First-principles data

We ran PBEsol on HSE06 geometries on a vacancy of Ge next to a vacancy of Ge in diamond-cubic Ge (Fd-3m) (at the measured lattice, charge -3, spin 1/2, about C1 symmetry, nucleus: Ge with 3 Ge at 2.48 to 2.52 Å, 3.29 Å from the atom with the most spin) (remark: probably depends on the cell's size; sensitive to the k-mesh; the isotropic part lacks core polarization) and found that its isotropic hyperfine coupling A_iso of the ⁷³Ge nucleus is -36.9 MHz and its ⁷³Ge anisotropic hf coupling A_aniso (A∥ = A_iso + 2A_aniso) is -1.92 MHz.
When the Hᵢ-Nᵢ complex in 4H-SiC (P6₃mc, hexagonal) (4H polytype, charge +1, spin 1/2, about Cs symmetry, nucleus: Si with 1 N at 1.75 Å and 3 C at 1.84 to 1.88 Å, 1.75 Å from the atom with the most spin) is calculated with PBEsol on HSE06 geometries (remark: the isotropic part lacks core polarization), the ²⁹Si Fermi contact term is 11.0 MHz and the anisotropic part b of the silicon-29 hyperfine interaction (where A∥ = a + 2b) is 0.30 MHz.
We ran optB88-vdW//rev-vdW-DF2 on MoOF adsorbed on Mo(110) precovered with 8.9 C per nm² (1.12 nm² cell) (remark: the same calculation in rev-vdW-DF2 missed its lab check on clean surfaces; the surface itself rearranges; the layer rearranges into a higher form than its reference, and a lower one may exist; an adsorbed state may be short-lived; the layer has a lower arrangement that the search missed; may include a further rebuilding of the surface) and found that its adsorption energy ΔE_ads (exothermic negative) is -6.32 eV and its change in adsorbate binding energy from the clean surface (positive = weakened, negative = strengthened) is -0.78 eV.
We ran rev-vdW-DF2 on the reaction RuO4(g) + 4 HCOOH(g) → Ru(s) + 4 CO2(g) + 4 H2O(g) (remark: this method missed its lab check, putting depositions too far uphill) and found that its reaction energy (electronic) is -6.34 eV, its reaction free energy at 200 °C with each gas at 1 bar is -8.24 eV, its reaction free energy at 300 °C with each gas at 1 bar is -8.62 eV and its reaction free energy at 400 °C with each gas at 1 bar is -9.01 eV.
When the gas-phase dissociation TaCl4(OMe) → TaCl3(OMe) + Cl is calculated with B2GP-PLYP-D3(BJ)//ωB97X-D3(BJ) (remark: not checked against measurements), the energy required to break the bond at T = 0 K is 4.02 eV.
We ran LAK on r2SCAN geometries on an O atom (of a hydroxyl; neighbours Ga at 1.90 Å (which has 4 O), Zn at 2.07 Å (5 O), In at 2.52 Å (5 O); H at 0.972 Å; 0.97 Å from the defect) at interstitial H (charge -1; as a hydroxyl; nearest metals Ga at 2.5 Å, Zn at 2.5 Å, Ga at 2.9 Å, Zn at 2.9 Å and Zn at 3.2 Å) in amorphous InGaZnO4 of low density (4.75 g/cm³) (remark: such values missed their lab check; a learned potential made the glass; metals trap two of the electrons, and in HSE06 such forms are almost never as stable as charge +1; includes a lasting rearrangement of the glass) and found that its C_Q (e²qQ/h) of ¹⁷O is -6.74 MHz and its ηQ is 0.53.
We ran HSE06 on r2SCAN geometries on an In atom (bonded to 5 O and 1 H; to 6 O without the defect; 2.08 Å from the defect) at an O vacancy holding one H (charge -1; as H on metal; the missing O was bonded to 1 In and 2 Ga; nearest metals Ga at 1.9 Å, Ga at 2.1 Å, In at 2.2 Å, In at 3.5 Å and Ga at 3.7 Å) in amorphous In-Ga oxide (In:Ga = 1:1) (remark: such values missed their lab check, which had only other elements; a learned potential made the glass; metals trap two of the electrons, and in HSE06 such forms are almost never as stable as charge +1) and found that its ¹¹⁵In C_Q is 310 MHz.
We ran LAK on r2SCAN geometries on an O atom (bonded to 2 In and 1 Zn; 3.31 Å from the defect) at an O vacancy holding two H (charge +2; as one H on metal and a hydroxyl; the missing O was bonded to 3 In and 1 Zn; nearest metals In at 1.9 Å, In at 2.3 Å, Zn at 2.6 Å, In at 2.8 Å and In at 3.4 Å) in amorphous In-Ga-Zn-O (In:Ga:Zn = 10:1:1) (remark: such values missed their lab check; a learned potential made the glass) and found that its C_Q (e²qQ/h) of ¹⁷O is 3.91 MHz.